K1 La1 O2 (space group R-3m) / r2SCAN / electronic permittivity: 3.47 / lowest optical vibration: 90 cm⁻¹ / highest vibration at Γ, with the longitudinal shift: 490 cm⁻¹ / frequency of K in step with its own copies: 127 cm⁻¹
As3 Li7 Na2 (space group I4/mmm) / PBEsol / electronic permittivity: 8.15 / lowest optical vibration at Γ: 56 cm⁻¹ / highest vibration at Γ, with the longitudinal shift: 427 cm⁻¹ / mean frequency of the polar vibrations: 74 cm⁻¹
Ge1 Li2 Te2 (space group P-3m1) / r2SCAN / electronic permittivity: 11.07
Pb2P2S6 (space group P21/c) / r2SCAN / electronic permittivity: 7.26